Computed values

At the r²SCAN level, LaNi3GaB (No. 162) shows an average DOS within approximately ±0.4 eV of the Fermi level of 0.608 states/eV per atom. At the PBEsol level, Sc8BiSbTe6 (No. 71) shows an average DOS within approximately ±0.4 eV of the Fermi level of 0.638 states/eV per atom and an excess enthalpy over a mechanical mixture of Cmmm Sc4SbTe3 and Cmmm Sc4BiTe3 of 0.251 meV atom⁻¹.